First-principles data

Compound & Symmetry & System & Method & Remark & Result \\
\hline
cobalt & P63/mmc, hexagonal & randomly distributed O interstitials, 3.1 per 100 host sites, ferromagnetic initial configuration & DFT-PBEsol & - & g(E_F), electronic density of states per atom at the Fermi level 0.87 states/(eV atom) \\
ruthenium aluminide & Pm-3m, cubic & Ta randomly substituted for Al, Al-site fraction 12%, overall site fraction 6.1/100 & r2SCAN on PBEsol geometries & - & g(E_F), electronic density of states per atom at the Fermi level 0.69 states/(eV atom) \\
TaAs & I41md & free-standing 4.1 nm thick (001) film, 28 atomic layers, unlike faces with the top one Ta-terminated & PBEsol on rescaled r2SCAN geometries & the relaxation wasn't fully converged & g(E_F), electronic density of states per atom at the Fermi level 0.210 states/(eV atom) \\
platinum silicide & Pnma, orthorhombic & free-standing (010) nanofilm (thickness 1.45 nm), 8-atomic-layer-thick film & DFT-r2SCAN & - & g(E_F), electronic density of states per atom at the Fermi level 0.310 states/(eV atom) \\
cobalt monosilicide & P213, cubic & randomly distributed C interstitials, 3.1 per 100 host sites, ferromagnetic initial configuration & r2SCAN on PBEsol geometries & the interstitials may not be on their most stable site; this functional tends to overestimate metals' moments & g(E_F), electronic density of states per atom at the Fermi level 0.25 states/(eV atom) \\
Zr4Al3 & P6/mmm, hexagonal & Al randomly substituted for Zr, Zr-site fraction 11%, overall site fraction 6.2/100 & DFT-PBEsol & - & g(E_F), electronic density of states per atom at the Fermi level 0.53 states/(eV atom) \\
Ni2Si & Pnma & randomly placed Ni atoms on Si sites, 12.0 per 100 lattice sites, or 36% of the Si sites, begun with parallel moments & LDA on PBEsol geometries & a cell changed shape, which a film might not allow & g(E_F), electronic density of states per atom at the Fermi level 0.83 states/(eV atom) \\
rhodium & Fm-3m, cubic & Mo randomly substituted for Rh, 5.8 defects per 100 lattice sites & LDA on PBEsol geometries & - & g(E_F), electronic density of states per atom at the Fermi level 1.1 states/(eV atom) \\
Ni & Fm-3m & free-standing 0.47 nm diameter [111] nanowire, 10 atoms per repeat & RPBE on rescaled PBEsol geometries & a lower magnetic state may have been missed & g(E_F), electronic density of states per atom at the Fermi level 1.36 states/(eV atom) \\
palladium monosilicide & Pnma, orthorhombic & free-standing [001] nanowire (d = 0.43 nm), 6-atom Pd3Si3 repeat unit & PBEsol + non-self-consistent spin-orbit coupling on rescaled r2SCAN geometries & partly reconstructed from the ideal cut & Fermi-level density of states D(E_F) after broadening (E_F lying in the energy gap) 0.0001 states/(eV atom) \\
Cu2Al3 & P-3m1, trigonal & Cu randomly substituted for Al, Al-site fraction 10%, overall site fraction 6.0/100 & r2SCAN on PBEsol geometries & - & g(E_F), electronic density of states per atom at the Fermi level 0.23 states/(eV atom) \\
titanium nitride & Fm-3m, cubic & Ta randomly substituted for Ti, Ti-site fraction 6%, overall site fraction 2.9/100 & DFT-PBEsol & - & g(E_F), electronic density of states per atom at the Fermi level 0.40 states/(eV atom) \\
tungsten carbide & P-6m2, hexagonal & Ru randomly substituted for W, W-site fraction 6%, overall site fraction 2.9/100 & LDA on PBEsol geometries & - & g(E_F), electronic density of states per atom at the Fermi level 0.13 states/(eV atom) \\
copper dialuminide & I4/mcm, tetragonal & Ta randomly substituted for Al, Al-site fraction 18%, overall site fraction 11.9/100 & DFT-PBEsol & - & g(E_F), electronic density of states per atom at the Fermi level 0.40 states/(eV atom) \\
W & Im-3m & randomly placed Ga atoms on W sites, 12.0 per 100 lattice sites & r2SCAN on PBEsol geometries & - & g(E_F), electronic density of states per atom at the Fermi level 0.42 states/(eV atom) \\
dicobalt silicide & Pnma, orthorhombic & atomic site-swapping disorder, S = 0.91, where S = 1 is full order and S = 0 a random alloy, magnetic moments started ferromagnetic & r2SCAN on PBEsol geometries & any ferromagnetism of this host is weak, and may not be real; this functional tends to overestimate metals' moments & g(E_F), electronic density of states per atom at the Fermi level 0.50 states/(eV atom); excess energy per atom over the defect-free crystal 0.042 eV atom⁻¹ \\